DFT results

Within PBEsol, the tin silicide SnSi₉ (R3m, No. 160) (lattice fixed to that of GeSi₉) is found to have an average nearest-neighbor distance of 2.331 angstrom and an average distance from the Sn site to its 4 nearest neighbors of 2.486 angstrom.

Ca₅OS₄ (I4/mmm, No. 139) was studied in PBEsol, where its me* equals 0.43 m₀.

IrCo2Cu2Al10 (P4mm) was studied in PBEsol, where its lattice constant a equals 4.174 angstrom, its c-axis lattice parameter equals 13.40 angstrom, its crystallographic density Dx equals 5.030 g cm⁻³, its average nearest-neighbor distance equals 2.462 angstrom, its shortest Cu–neighbor distance in the first coordination shell equals 2.485 angstrom and its largest Cu–ligand distance in the first coordination shell equals 2.746 angstrom.

Within LDA, SrCdPF (P4/nmm, No. 129) is found to have an average volume per atom of 18.8 Å³ per atom.

K₂Sb₂ZrS₆ (P3̄, No. 147) was studied in PBEsol, where its Hill-averaged shear modulus GH equals 17.70 GPa, its modulus of elasticity (Hill average) equals 45.05 GPa, its stiffness matrix element C11 equals 73.09 GPa, its stiffness matrix element C12 equals 22.98 GPa and its stiffness matrix element C13 equals 16.44 GPa.

the hafnium zirconium nitride Hf₃Zr₂N₅ (R3̄m, No. 166) (biaxially strained by -1.5% in the (0001) plane) was studied in PBEsol, where its DOS within ~0.2 eV of EF equals 0.309 states/eV per atom, its strain energy equals 8.301 meV per atom and its mean in-plane stress (negative in compression) equals -7.575 GPa.

Within EAM (force field), the Ti-Ta compound TiTa (Cmmm, No. 65) (biaxially strained by +3% in the (001) plane) (remark: without LO-TO splitting) is found to have a highest-frequency Γ mode without LO–TO splitting of 244 cm^-1.

Al₃P₂As (P3m1, No. 156) was studied in r²SCAN+D3(BJ) (remark: without LO-TO splitting), where its highest-frequency Γ mode without LO–TO splitting equals 450 cm^-1.